Calculated properties

formula	space group	system	method	remark	result	observed
TiMnO4	#13	-	r2SCAN+rVV10	not the ground state	highest spin magnetic moment among all atomic sites 2.591 Bohr magnetons	-
ordered PtS1.5Se0.5	#8	2D sheet, 1-layer	HSE06+D3	-	mean NN distance 2.387 angstrom; z_max − z_min of the atomic positions 2.614 angstrom; a 3.550 angstrom; length of lattice vector b 6.150 angstrom	-
BeY3CrS7	#173	-	rVV10	not the ground state	highest spin magnetic moment among all atomic sites 2.811 Bohr magnetons	-
Cs2PdHgBr6	I4/mmm	neutral Pd vacancy, 40-atom cell	DFT (r2SCAN)	-	net μ_spin per cell 2 Bohr magnetons; highest spin magnetic moment among all atomic sites 0.550 Bohr magnetons	-
InGaPAs	#160	neutral P vacancy (site 2 of 4), 48-atom host supercell, chemical potentials taken from the elemental phases	vdW-DF-C09	doubtful: it includes the strain energy of another functional's geometry	formation energy E_f 1.9 eV	-
B3 beryllium telluride	-	-	hybrid DFT (HSE06)	-	computed max. energy gap near EF 2.788 eV; computed highest occupied to lowest unoccupied eigenvalue gap 2.788 eV	band gap = 2.8 eV (zinc blende, 300 K, indirect, optical reflection)
Pd2AgZn	#225	Co atom occupying a Pd lattice site, 1/16 substitution	r2SCAN+rVV10	doubtful: the run may have ended in a false, metastable or unconverged electronic or spin state	density of states N(E) averaged over approximately EF ± 0.4 eV 0.301 states/eV per atom; spin polarization near EF -24.52 %; net μ_spin per cell 1.214 Bohr magnetons; highest spin magnetic moment among all atomic sites 1.800 Bohr magnetons	-
Fe7PtNi6	P4/mmm	Mn substituting for Fe (site 1 of 4), 7.14% Mn	PBEsol+DMFT	-	largest local d moment surviving at long times in the paramagnet 3.108 Bohr magnetons; maximum instantaneous local moment of a d shell 3.390 Bohr magnetons	-
SrCaMg8Ge6	#139	-	TPSS	-	density of states N(E) averaged over approximately EF ± 0.4 eV 0.201 states/eV per atom	-
CaPtGe	P21/c	Al substituting for Ge, 12.5% Al	OFR2	doubtful: the average over energy may be far from the value at the Fermi level itself, and can even change the other way	density of states N(E) averaged over approximately EF ± 0.4 eV 0.289 states/eV per atom	-
Y2FePt3Ge4	P-4m2	Pd substituting for Pt (4-fold site), 1 in 12	r2SCAN+SOC	-	substitution energy E_sub 0.4 eV	-
AgAl7	#123	-	DFT (r2SCAN)	-	a 4.010 angstrom; c lattice constant 8.041 angstrom	-
LaNi8P2	#12	neutral Ni vacancy (next to 9 Ni and 1 P), 33 atoms per supercell	hybrid DFT (HSE06)	-	density of states N(E) averaged over approximately EF ± 0.4 eV 0.426 states/eV per atom	-
Fe2Si	P4/mmm	Os substituting for Fe (next to 12 Fe and 2 Si), 1 in 16	DFT (PBEsol)	-	density of states N(E) averaged over approximately EF ± 0.4 eV 0.758 states/eV per atom; spin polarization near EF 14.56 %; highest spin magnetic moment among all atomic sites 2.552 Bohr magnetons	-
CsK2OsO4	I-4m2	-	hybrid DFT (HSE06)	-	highest spin magnetic moment among all atomic sites 0.690 Bohr magnetons	-
YAlO3	Pnma	-	SCAN0	-	computed electronic band gap 8.6 eV	-
RuRhAl12	Amm2	neutral Rh interstitial, 28-atom cell, from the pure elements	DFT (r2SCAN)	doubtful: it includes the strain energy of another functional's geometry	formation energy E_f -1.2 eV	-
TiIrGe	Pnma	(010) surface, 3.9 Å film	DFT (PBEsol)	-	density of states N(E) averaged over approximately EF ± 0.2 eV 0.826 states/eV per atom	-
MnFe2Ni3	#38	(010) face, film thickness 3.4 Å	hybrid DFT (HSE06)	-	magnetization M 2.3 μB/atom	-
CrRh5	#189	-	r2SCAN+rVV10	-	formation energy 0.0 eV atom⁻¹	-
Ag2TeI4	I4/m	(101) surface, 11.0 Å film	hybrid DFT (HSE06)	-	surface formation energy 0.0 J/m²	-
Pb7S5SeTe	#44	neutral Se self-interstitial, 28-atom host supercell, chemical potentials taken from the elemental phases	optB88-vdW	doubtful: it includes the strain energy of another functional's geometry	formation energy E_f 1.6 eV	-
Sn2TeS6	P-31m	sheet, 2 layers	rVV10	-	E_vac − E_VBM 6.3 eV	-
LaRhCoAs2	#129	-	WC	-	density of states N(E) averaged over approximately EF ± 0.4 eV 0.576 states/eV per atom	-
CaY2Te3	P-3m1	-	DFT (PBEsol)	-	density of states N(E) averaged over approximately EF ± 0.4 eV 0.409 states/eV per atom	-
Nb4TaIr11	#40	far configuration	r2SCAN+SOC	doubtful: it includes the strain energy of another functional's geometry	pair association energy (negative favors association) 0.020 eV	-
B19 WIr	-	(001) face, film thickness 4.8 Å	DFT (r2SCAN)	-	density of states N(E) averaged over approximately EF ± 0.2 eV 0.897 states/eV per atom	-
PdFeCl4	#82	-	hybrid DFT (HSE06)	-	computed max. energy gap near EF 2.266 eV; computed highest occupied to lowest unoccupied eigenvalue gap 2.266 eV; highest spin magnetic moment among all atomic sites 3.621 Bohr magnetons	-
ordered Mg0.5Zn0.5Se	#1	Ga atom occupying a Zn lattice site (site 2 of 3), 1/6 substitution	DFT (PBEsol)	doubtful	net μ_spin per cell 0.333 Bohr magnetons; highest spin magnetic moment among all atomic sites 0.079 Bohr magnetons	-
Rb4Hg2O	#12	(010) face, film thickness 10.6 Å	DFT-LDA	-	WF 2.3 eV	-
TiTe	P4/nmm	sheet, 1 layer	rVV10	-	density of states N(E) averaged over approximately EF ± 0.2 eV 0.983 states/eV per atom	-
MgLaRhGe2	#119	-	DFT (PBEsol)	-	lowest optical phonon frequency at Γ (imaginary shown as negative) 103.4 cm^-1	-